Sc4Te4Se in C2/m by derived from Eliashberg theory (on r2SCAN's linear response, with PBEsol's spin-orbit correction) => depairing current density Jd of the defect-free crystal 1 MA/cm²
Pd6Te5Se in P-62m, spin-orbit: if heavy by derived from Eliashberg theory (on r2SCAN's linear response, with PBEsol's spin-orbit correction) => depairing current density Jd of the defect-free crystal 34 MA/cm²